GGA-PBEsol gives TaC (space group F-43m) (+6.75% shear strain between [001] and [110]) a DOS within ~0.2 eV of E_F of 0.373 states/eV per atom, an avg. Fermi velocity v_F of 6.743 10⁵ m/s, a strain energy per atom of 17.40 meV per atom and a τ of 5.902 GPa.
GGA-PBEsol predicts that a sheet of BiSbSe3 has a conduction-band effective mass of 0.12 m_e.
GGA-PBE gives HCdOCl (space group P6_3mc) (+2.4% uniaxial strain along [11-20]) a strain energy per atom of 1.509 meV per atom and a σ (uniaxial, tension positive) of 1.308 GPa.
GGA-PBE predicts that Sn4SeTe3 (space group P4/mmm) has an elastic constant C44 of 16.94 GPa, a Poisson's ratio (Voigt–Reuss–Hill average) of 0.230, a longitudinal wave speed c_L in a polycrystal of 3.631 km/s, a polycrystalline transverse sound velocity of 2.151 km/s and a Debye temperature Θ_D from the average sound velocity of 223.4 K.
PET-OMat-S+D3(BJ) (machine-learned potential) predicts that ordered Sb2S1.5Te1.5 (space group C2/m) has a G_VRH of 18.19 GPa, a Hill Young's modulus E_H of 45.90 GPa, a Poisson's ratio (Voigt–Reuss–Hill average) of 0.262, a longitudinal wave speed c_L in a polycrystal of 3.155 km/s, a polycrystalline transverse sound velocity of 1.792 km/s and a Debye temperature Θ_D from the average sound velocity of 194.6 K.
HSE06 hybrid DFT gives antiperovskite Ca3PbO a theoretical bandgap of 0.39 eV.
DFT-LDA gives CrAsCl (space group P3m1) (remark: not the ground state) a heat of formation of -0.33 eV atom⁻¹.
GGA-PBEsol gives ordered AlAs0.125P0.375Sb0.5 (space group R3m) (at 3 GPa) an a-axis length of 8.133 Å, a c-axis length of 20.05 Å, a mass per unit volume of 3.776 g cm⁻³, an average distance from each atom to its closest neighbor of 2.429 Å, a minimum distance from P to its nearest neighbors of 2.351 Å and a longest P bond length in the first coordination shell of 2.438 Å.
MACE-MPA-0 (machine-learned potential) predicts that ordered Rb3Ga0.5Al0.5O3 (space group Cm) has a cell volume per atom of 20.7 A^3/atom.
PET-OMat-S (machine-learned potential) gives Co3Au3Sn2 (space group P-6m2) (+3% biaxial strain in the (0001) plane) a strain energy per atom of 9.314 meV per atom and an average in-plane stress (σ_xx + σ_yy)/2 (tensile > 0) of 2.812 GPa.
SevenNet-0 (machine-learned potential) gives GeHf2N4 (space group R3m) a G_VRH of 39.66 GPa, a Hill Young's modulus E_H of 111.5 GPa, an elastic constant C11 of 295.3 GPa, an elastic constant C12 of 157.8 GPa, an elastic constant C13 of 141.6 GPa and an elastic constant C33 of 294.1 GPa.
rVV10 predicts that ordered W0.5Mo0.5Te2 (space group P-6m2) (remark: doubtful) has a directionally averaged hole effective mass (harmonic mean) of 1.372 m_e.